1. monoclinic As2Se3 in P21/c: GW (G0W0 from r²SCAN) calculated band-gap energy 2.20 eV; vs expt.: band gap 2.1 eV (crystalline)
2. ordered AuI0.25Cl0.75 in Cmm2, #35: HSE06 calculated band-gap energy 2.52 eV